We ran r2SCAN on HSE06 geometries on V_Si–O_i in 4H-SiC (4H polytype, charge +1, spin 1/2, on the hexagonal site of Si, about Cs symmetry, nucleus: Si with 4 C at 1.87 to 1.90 Å, 4.57 Å from the atom with the most spin, mean of 2 alike) (remark: a lower, rearranged state exists) and found that its net spin within the atom's Voronoi cell is 0.008 electrons.
We ran ωB97X-D3(BJ) on gaseous BMe2(NEt2)⁺ (doublet, cation of: (diethylamino)dimethylborane) and found that its zero-point energy correction is 5.904 eV.
When the point defect La_Si in β-Si3N4 in #176 (in the growth that favours it most, with chemical potentials relative to the elements of -3.25 eV for La and -1.6 eV for Si) is calculated with r2SCAN with HSE06 band edges (remark: not converged with the cell's size; not checked against measurements), the formation energy E_f of the defect with charge 0 for a Fermi level at the top of the valence band is 5.98 eV, the formation energy E_f of the defect with charge -1 for a Fermi level at the top of the valence band is 7.97 eV and the formation energy for E_F in the middle of the band gap is 5.09 eV.
When the point defect Fe_Hf in baddeleyite-type HfO2 (charge 0, spin 2, about C1 symmetry, nucleus: Hf with 7 O at 2.04 to 2.23 Å, 3.13 Å from the atom with the most spin) is calculated with DFT-HSE06 (remark: hardly checked against measurements for such a metal; the ground state is unsure; the isotropic part lacks core polarization), the smallest-magnitude principal value of the ¹⁷⁷Hf hyperfine tensor is 4.25 MHz, the principal component of A(¹⁷⁷Hf) with the second-largest magnitude is 4.91 MHz and the principal component of A(¹⁷⁷Hf) with the largest absolute value is 6.09 MHz.
When an In atom (neighbours O at 2.09, 2.10, 2.10 and 2.25 Å; nearest metal Ga at 3.21 Å; 2.03 Å from the defect) with the most spin in its sphere at an O vacancy holding one H (charge 0; as H on metal; the missing O was bonded to 2 In, 1 Ga and 1 Zn; nearest metals In at 1.9 Å, In at 2.0 Å, In at 2.6 Å, In at 2.8 Å and Ga at 3.4 Å) in a-In–Ga–Zn–O with cation ratio In:Ga:Zn = 2:3:1 is calculated with DFT-r2SCAN (remark: not checked against measurements; a learned potential made the glass; this method's Ga and In couplings were 30 to 70% too small in two measured radicals; the isotropic part lacks core polarization; this form is never the stable one in HSE06), the isotropic hyperfine parameter a for In-115 is 2015 MHz, the smallest-magnitude principal value of the ¹¹⁵In hyperfine tensor is 1966 MHz, the A_mid(¹¹⁵In) (hyperfine principal value of intermediate magnitude) is 1972 MHz and the ¹¹⁵In HFCC (largest-magnitude principal component) is 2107 MHz.
We ran r2SCAN+rVV10 on RP Ca4Sn3O10 (stress-free, space group P21/c, the ideal Ruddlesden-Popper cell's axes a ≤ b) (remark: this method missed its lab check; the Ruddlesden-Popper cell can't hold tilts that may lower it) and found that its soft-mode frequency ω_s in the a direction is 307 cm⁻¹, its wavenumber of the soft transverse optical phonon polarised along b is 307 cm⁻¹, its c-axis soft-mode frequency is 199 cm⁻¹, its ratio of the soft-mode dielectric strength to the ionic permittivity along a is 0.14, its relative weight of the soft mode in the phonon part of the permittivity (E ∥ b) is 0.14 and its relative weight of the soft mode in the phonon part of the permittivity (E ∥ c) is 0.22.
When the gas-phase reaction WCl5(C2H4)⁻ → WCl4(C2H4)⁻ + Cl is calculated with ωB97M-V//ωB97X-D3(BJ) (remark: not checked against measurements), the dissociation energy (T = 0 K) is 2.81 eV.
When a stack of α-In2Se3-type In2S3 (fourfold side down), α-In2Se3-type In2S3 (fourfold side down) and α-In2Se3-type In2S3 (fourfold side up) (bottom to top) in AbBcA BcCaB CbAaC stacking (sites lettered from the bottom, anions in capitals) is calculated with rev-vdW-DF2 with spin-orbit coupling (remark: not checked against measurements; rough, as the gap is nearly or fully closed), the energy of the top of the valence band measured from the vacuum level on the upper side, at 0.41 of the distance from Γ to K is -5.587 eV, the fraction of the VBM probability density in layer 1 from the bottom is 0.00 %, the fraction of the VBM probability density in layer 2 from the bottom is 54 %, the fraction of the VBM probability density in layer 3 from the bottom is 46 %, the energy of the conduction band bottom at the zone centre with the top-side vacuum level set to zero is -5.624 eV and the wavefunction weight on layer 1 from the bottom at the conduction band edge E_c is 89 %.
We ran r2SCAN on r2SCAN+rVV10 geometries on a C atom (bonded to 3 H and C; 0.8 Å above the adsorbate-free surface's top heavy atom) of intact adsorbed acetylacetone (enol) on amorphous Al2O3 with 7.2 OH per nm² (coverage 0.90 per nm²) (remark: one small patch, and a learned potential made the glass; the surface is metastable, as it has a lower form) and found that its Bader charge on C in the ground state is 0.04 e, its C Bader charge (core-hole state, incl. hole charge) is -1.13 e and its Bader electron gain ΔN of the adsorbate in response to core ionization (overestimates the transferred charge) is 0.08.
When the reaction Rh(acac)2* → Rh(acac)2(g) at the added Rh atom (originally bonded to 3 Rh) on adatom on Rh(111) (1.55 nm² cell) is calculated with r2SCAN+rVV10 (remark: not checked against measurements; its electronic state is in doubt; r2SCAN+rVV10's magnetism here may be an artefact), the ΔE_des of the etch product is 4.43 eV.
When the point defect Te_Sb in zincblende InSb (with the pure elements as reservoirs) is calculated with r2SCAN+rVV10 with HSE06 band edges (remark: an unsure finite-size correction; not checked against measurements), the formation energy for E_F in the middle of the band gap is -0.53 eV and the lowest-formation-energy charge state at midgap is 1 e.
We ran r2SCAN+rVV10//rev-vdW-DF2 on cyclo[C(CH2)CCCHCH] adsorbed on Sc/Si-terminated ScSi(010) (axes c < a < b) (remark: the same calculation in rev-vdW-DF2 missed its lab check) and found that its formation energy relative to CH4(g) and H2(g) is 7.05 eV.
We ran rev-vdW-DF2 on free-standing monolayer GaSe (remark: such values missed their lab check) and found that its valence band maximum vs. vacuum is -6.02 eV.
We ran harmonic transition-state theory on RPBE//rev-vdW-DF2 on the loss of one Cl atom from adsorbed SiClCH3 to the Ir(111) surface, leaving SiCH3* and Cl* and found that its 200 °C forward rate constant, log10(k/s⁻¹) is 11.1, its 300 °C forward rate constant, log10(k/s⁻¹) is 11.4, its 400 °C forward rate constant, log10(k/s⁻¹) is 11.7 and its log10 of the reverse rate constant in s⁻¹ at 300 °C, per site at unit coverages is 10.3.
We ran PBEsol on r2SCAN geometries on Cu on Ru's site in amorphous Ru80P20 (mean over sites) (remark: not checked against measurements; a learned potential made the glass) and found that its substitution energy with bulk Cu and bulk Ru as reference states is 0.32 eV.
When an O atom (bonded to 1 In, 1 Ga and 1 Zn; 3.79 Å from the defect) at an O vacancy holding one H (charge +1; as H on metal; the missing O was bonded to 2 Ga and 1 Zn; nearest metals Zn at 2.0 Å, Ga at 2.5 Å, Ga at 3.3 Å, In at 3.6 Å and In at 3.7 Å) in reduced-density amorphous InGaZnO4 (ρ = 4.75 g cm⁻³) is calculated with HSE06 on r2SCAN geometries (remark: such values missed their lab check; a learned potential made the glass; includes a lasting rearrangement of the glass), the oxygen-17 quadrupolar coupling C_Q is 3.79 MHz.
When a vacuum-separated ZrO2 (111) slab containing 5 cation layers and constructed from the monoclinic structure (space group P21/c) (with 2 H2O taken up on each face per 49 Å² cell) is calculated with r2SCAN on r2SCAN+rVV10 geometries (remark: the same calculation in r2SCAN+rVV10 missed its lab check), the surface formation energy (mean of both faces, relative to the crystal and free H2O at 0 K) is 0.34 J m⁻² and the integral adsorption energy per H2O, starting from the uncovered film (negative for exothermic uptake) is -1.537 eV.
When CCCC/IrAl(110) with mixed Al/Ir termination is calculated with rev-vdW-DF2, the net Bader charge of the adsorbate is -1.68 e, the work function change upon adsorption at one adsorbate per 1.02 nm² is -0.10 eV and the top harmonic vibrational frequency of the adsorbed species is 1698 cm⁻¹.
We ran PW6B95-D3(BJ)//ωB97X-D3(BJ) on the gas-phase ligand-exchange reaction AlH(CH3)2 + Zn(C2H5)2 → Al(C2H5)(CH3)2 + ZnH(C2H5) (remark: not checked against measurements) and found that its heat of reaction ΔH at 298 K is -18.4 kJ mol⁻¹.
We ran r2SCAN+rVV10//rev-vdW-DF2 on WCl5 in C2/m (remark: not checked against measurements; open d shells are described poorly without a U) and found that its harmonic formation enthalpy at 298 K relative to solid W and gaseous Cl2 at 1 bar is -1.086 eV/atom.
When an O atom (bonded to 1 In and 3 Zn at 1.95 to 2.25 Å) in a-In–Ga–Zn–O with cation ratio In:Ga:Zn = 3:1:2 (defect-free, quenched sample 1) is calculated with r2SCAN with semicore states (remark: such values missed their lab check; a learned potential made the glass), the oxygen-17 quadrupolar coupling C_Q is 1.50 MHz.
We ran DD-RSH-CAM on the point defect Al_i in Pb2ZrTiO6 in #160 (remark: not converged with the cell's size; a lower state may be missing; this method missed its lab check) and found that its (+2/+1) thermodynamic transition level above the valence band edge is 4.04 eV and its (+2/+1) thermodynamic transition level below the conduction band edge is 0.35 eV.
When W solute at the (11-22)[1-100] symmetrical tilt grain boundary in hcp Ru (one solute atom per 0.95 nm²) is calculated with DFT-PBEsol (remark: only its sign in r2SCAN was checked against measurements), the free-surface minus interface segregation energy per solute atom (Rice-Wang, negative = embrittling), with the most stable site on either fracture surface is -0.11 eV.
We ran HSE06 on r2SCAN geometries on an In atom (bonded to 6 O; 3.64 Å from the defect) at an O vacancy holding one H (charge +1; as H on metal; the missing O was bonded to 1 In and 3 Zn; nearest metals Zn at 1.9 Å, Zn at 2.0 Å, Zn at 2.1 Å, Zn at 2.7 Å and In at 3.0 Å) in amorphous In-Zn oxide (In:Zn = 1:1) (remark: such values missed their lab check, which had only other elements; a learned potential made the glass; includes a lasting rearrangement of the glass) and found that its indium-115 quadrupolar coupling C_Q is -135 MHz.
When Pt_Si–C_i in c-Si (charge -1, spin 1/2, about Cs symmetry, nucleus: Si with 1 C at 1.81 Å and 3 Si at 2.34 to 2.42 Å, 1.81 Å from the atom with the most spin) is calculated with DD-PBE0 on HSE06 geometries (remark: the isotropic part lacks core polarization), the isotropic HFCC of ²⁹Si is 26.8 MHz and the anisotropic ²⁹Si hyperfine constant b (A∥ = a + 2b) is -0.43 MHz.
We ran DFT-HSE06 on the point defect O_N in cubic BN (in its lowest form at each charge) (remark: not checked against measurements) and found that its one third of the trace of the isotropic elastic dipole tensor, Tr(P)/3, in the +1 charge state with the Fermi energy at the valence-band edge (positive if the defect expands the lattice) is 1.1 eV.
We ran r2SCAN+rVV10//rev-vdW-DF2 on CH* → C* + H* on the Al-terminated (110) surface of Al3Ti (remark: the same calculation in rev-vdW-DF2 missed its lab check) and found that its activation barrier relative to the adsorbed reactant is 1.34 eV.
We ran DFT-PBEsol on S substituting for Al at the coincidence interface of RuAl(110) with Ti-terminated TiN(111) (one solute atom per 1.64 nm², matched at 13:21 surface cells, rotated by 11.3°, TiN strained by 1.7% and -1.2%) (remark: the same calculation in r2SCAN missed its lab check; an idealized interface, with no sites tried inside the TiN; the conductor would break within itself first) and found that its change in ideal work of separation per segregant atom, Rice-Wang thermodynamic model, segregant on the RuAl fracture surface (negative if embrittling) is -0.14 eV.
We ran detailed balance with unit sticking on r2SCAN+rVV10//rev-vdW-DF2 on EtCpH adsorbed on Si-terminated IrSi(011) (axes b < a < c) (EtCpH: 1-ethylcyclopentadiene) (remark: the same calculation in rev-vdW-DF2 missed its lab check on binding energies) and found that its log10(k_des/s⁻¹) at 200 °C is -5.3, its log10(k_des/s⁻¹) at 300 °C is -1.1 and its log10(k_des/s⁻¹) at 400 °C is 1.9.
We ran binary-encounter-Bethe (BEB) theory on Hartree-Fock orbitals with an ωB97M-V threshold on gaseous Zr(O)H2 (name: dihydridooxozirconium) (remark: not checked against measurements; Hartree-Fock's electronic state may differ from DFT's) and found that its electron collisional ionisation rate coefficient in a Maxwellian plasma with kT_e = 2 eV is 2.1e-16 m³/s, its electron collisional ionisation rate coefficient in a Maxwellian plasma with kT_e = 3 eV is 1.8e-15 m³/s, its electron collisional ionisation rate coefficient in a Maxwellian plasma with kT_e = 5 eV is 1.1e-14 m³/s and its electron collisional ionisation rate coefficient in a Maxwellian plasma with kT_e = 10 eV is 5.4e-14 m³/s.
When gaseous As(CF3)3 (name: tris(trifluoromethyl)arsine) is calculated with binary-encounter-Bethe (BEB) theory on Hartree-Fock orbitals with an ωB97M-V threshold (remark: not checked against measurements), the total electron impact ionisation cross-section at 12 eV is 0.0708 Å², the total electron impact ionisation cross-section at 15 eV is 0.431 Å², the total electron impact ionisation cross-section at 20 eV is 1.42 Å², the total electron impact ionisation cross-section at 30 eV is 5.48 Å², the total electron impact ionisation cross-section at 50 eV is 10.8 Å² and the total electron impact ionisation cross-section at 70 eV is 13.2 Å².
We ran ωB97M-V//ωB97X-D3(BJ) on the gas-phase dissociation SiEtF2⁺ → SiF2 + C2H5⁺ (remark: not checked against measurements) and found that its dissociation energy (T = 0 K) is 2.08 eV.